Computed values

crystal & case & method & remark & (+2/0) charge transition level above the VBM of monoclinic HfO2 [eV] \\
\hline
O vacancy near the interface of m-HfO2(001) on a-SiO2 & 4.8 Å into the amorphous SiO2 from interface 1, at a site bonded to 2 Si & HISS & one site in one model; the same calculation in HSE06 missed its lab check & 2.09 \\